Task: estimate the HSE result for a substitutional tin impurity at the hafnium site adjacent to a substitutional magnesium impurity at the hafnium site (Sn_Hf–Mg_Hf) in monoclinic hafnium dioxide (space group #14).
Answer: binding energy Eb for (Mg_Hf–Sn_Hf)^{×} formed from Mg_Hf^{×} + Sn_Hf^{×} (energy released on pairing) 0.30 eV, binding energy Eb for (Mg_Hf–Sn_Hf)′′ formed from Mg_Hf′′ + Sn_Hf^{×} (energy released on pairing) 0.06 eV and binding energy Eb for (Mg_Hf–Sn_Hf)′′′′ formed from Mg_Hf′′ + Sn_Hf′′ (energy released on pairing) -0.44 eV